Computed values

According to r2SCAN, Ni4GePt [P-6m2] has a mean density of states in a window of roughly ±0.2 eV centred on EF of 1.177 states/eV per atom.

At the MACE-MPA-0 (machine-learned potential) level, VCrCN [Cm] (remark: not the ground state) shows a formation enthalpy of -0.49 eV per atom.

At the SevenNet-0 (machine-learned potential) level, In2S2Te [I41md] shows a V/N of 34.3 Å3/atom.

At the PBEsol level, FeLi2P2S6 [P312] (+1% (0001) biaxial strain) shows a strain perpendicular to the (0001) plane of -0.567 %.

According to HSE06@PBE, a sheet of BiGaSe2Te (on the lattice of BiSbSe2Te) has a theoretical minimum vertical band gap of 0.841 eV.

According to PET-MAD-S 1.6+D3(BJ) (machine-learned potential), Al3Ga4As7 [R3m] (R3m ordering, 14% unlike pairs) has a lowest optical-branch frequency at the BZ center (negative for an imaginary mode) of 36.05 cm-1.

At the PBE+U level, Al3NiBa2O8 [P21] shows a formation enthalpy of -2.97 eV per atom.

According to PBE, ordered In0.75Ga0.25S [I422] (external pressure of 0.5 GPa) (remark: doubtful: the gap is so narrow that the bands may be inverted) has a CBM effective mass of 0.39 m_e.

According to PET-OMAD-S (machine-learned potential), Cu2AgZn [Fm-3m] has a V/N of 13.2 Å3/atom.

According to PBEsol, a 2D sheet of Si3C5 (ε_biax = +1.6% in plane) (remark: doubtful) has an electron affinity of 4.21 eV.

According to LDA, a 2D sheet of ZrTe2 (lattice fixed to that of TiTe2) has a mean density of states in a window of roughly ±0.2 eV centred on EF of 0.501 states/eV per atom.

At the PBEsol level, Ge3C5 [P-43m] shows a hole eff. mass (directional harmonic avg.) of 0.580 m_e, an isotropic shear modulus μ (Hill approximation) of 179.8 GPa, a Young's modulus E in the Hill approximation of 426.1 GPa, an elastic modulus C11 of 405.8 GPa and an elastic modulus C12 of 135.0 GPa.

According to PET-OMat-S (machine-learned potential), VGaCSi [P3m1] (remark: without LO-TO splitting) has an ω_max(Γ) of 790 cm-1.

At the PBEsol level, CeZrNi4 [F-43m] shows an a-axis length of 6.978 angstrom, a density ρ of 9.113 g/cm^3, a mean distance to the closest neighbouring atom of 2.603 angstrom, a shortest bond length from Ce to its first coordination sphere of 2.894 angstrom and a longest center-to-vertex distance in the Ce coordination polyhedron of 3.021 angstrom.

At the WC level, a sheet of HfZrSn2Se8 (on the lattice of HfZrSn2S8) shows a valence band maximum below the vacuum level of 5.56 eV.

At the PBEsol level, L12 AuPd3 [Pm-3m] (+1% (110) biaxial strain) shows a mean density of states in a window of roughly ±0.2 eV centred on EF of 1.282 states/eV per atom, a strain-induced change in total energy of 2.638 meV/atom and a mean biaxial stress (tension positive) of 2.727 GPa.